Ge grown at 800 °C and doped with Al to 10^19 cm⁻³
functional: VASP (PBEsol with hybrid band edges)
log10 of the holes per cm³: 19.00
acceptor level: 0.00694 eV
log10 of the solubility per cm³: 20.35
supersaturation: -0.649 eV

WSe2 doped to 10^18 cm⁻³ with niobium and grown at 675 °C with the anion chemical potential a fraction 0.1 of the way from the anion-poor to the anion-rich limit
functional: our DFT code (r2SCAN)
log10 of the holes per cm³: 17.76
supersaturation: -1.04 eV

GaAs doped to 10^19.9 cm⁻³ with zinc and grown at 1000 °C with the anion chemical potential a fraction 0.65 of the way from the anion-poor to the anion-rich limit
functional: HSE (33% exact exchange) defect energies in mass action
log10 of the holes per cm³: 19.90
log10 of the solubility per cm³: 20.32
supersaturation: -0.236 eV

CuGaS2, doped with 10^17.2 cm⁻³ Li, grown at 900 °C with anion share 1 and copper share 1
functional: VASP (PBEsol with hybrid band edges)
log10 of the holes per cm³: 17.84
log10 of the compensating charge per cm³: 19.41
supersaturation: -1.09 eV

ZnTe with dopant densities of 10^18.9 cm⁻³ for P and 10^17.5 cm⁻³ for S after growth at 900 °C with anion share 0.5
functional: HSE (33% exact exchange) defect energies in mass action
log10 of the holes per cm³: 18.90
log10 of the compensating charge per cm³: 14.93
supersaturation: -0.0783 eV

ZnSe:Li,Cl with 48% ZnS ([Li] = 10^17.55 cm⁻³, [Cl] = 10^16 cm⁻³, growth temperature 1000 °C, anion share 1)
functional: VASP (PBEsol)
log10 of the holes per cm³: 17.77
log10 of the solubility per cm³: 20.76
supersaturation: -0.471 eV

SnSe doped to 10^18.7 cm⁻³ with sodium and grown at 425 °C with the anion chemical potential a fraction 1 of the way from the anion-poor to the anion-rich limit
functional: HSE (33% exact exchange) defect energies in mass action
log10 of the holes per cm³: 18.88
log10 of the compensating charge per cm³: 13.64
log10 of the solubility per cm³: 19.35
supersaturation: -0.153 eV

Si grown at 1200 °C and doped with B to 10^19.85 cm⁻³
functional: VASP (PBEsol with hybrid band edges)
log10 of the holes per cm³: 19.85
acceptor level: 0.0274 eV
log10 of the solubility per cm³: 19.95
supersaturation: -0.0572 eV

Ge, doped with 10^20.12 cm⁻³ Ga, grown at 900 °C
functional: VASP (PBEsol with hybrid band edges)
log10 of the holes per cm³: 20.12
acceptor level: 0.00817 eV
log10 of the compensating charge per cm³: 13.68
supersaturation: -0.394 eV

sodium-doped SnS containing 50 mol% SnSe, with a dopant concentration of 10^18.6 cm⁻³, grown at 300 °C and anion share 1
functional: VASP (PBEsol with hybrid band edges)
log10 of the holes per cm³: 18.62
acceptor level: 0.00151 eV
log10 of the solubility per cm³: 19.56
supersaturation: -0.231 eV

MoS2 doped to 10^17 cm⁻³ with niobium and grown at 700 °C with the anion chemical potential a fraction 0 of the way from the anion-poor to the anion-rich limit
functional: VASP (PBEsol with hybrid band edges)
log10 of the holes per cm³: 16.40
supersaturation: -0.740 eV

GaSb grown in a hydrogen ambient (10^−3 bar, 675 °C, anion share 0.85) with Zn at a doping level of 10^20.03 cm⁻³ and given a post-growth anneal at 400 °C
functional: VASP (PBEsol with hybrid band edges)
log10 of the holes per cm³: 20.03
acceptor level: 0.0107 eV
supersaturation: -0.241 eV

4H-SiC sample with 10^17 gallium impurity atoms per cubic centimeter, grown at an anion share of 1 and a temperature of 1700 °C
functional: VASP (PBEsol)
log10 of the holes per cm³: 16.73
acceptor level: 0.160 eV
supersaturation: -0.964 eV

CuInSe2–30% CuGaSe2 solid solution with 10^18 cm⁻³ Zn doping, grown at 600 °C (Cu share 1, anion share 1)
functional: VASP (PBEsol with hybrid band edges)
log10 of the holes per cm³: 17.45
supersaturation: -0.648 eV

GaAs:Be,Te with 30% AlAs ([Be] = 10^19.8 cm⁻³, [Te] = 10^19.45 cm⁻³, growth temperature 900 °C, anion share 0.6)
functional: VASP (PBEsol with hybrid band edges)
log10 of the holes per cm³: 19.38
log10 of the solubility per cm³: 20.21
supersaturation: -0.155 eV

CuGaSe2 containing 10^20.25 Be atoms/cm³, grown at 950 °C, anion richness 1 (0 = anion-poor, 1 = anion-rich) and copper share 1
functional: HSE (33% exact exchange) defect energies with mass action
log10 of the holes per cm³: 20.10
log10 of the compensating charge per cm³: 19.51
supersaturation: -0.0755 eV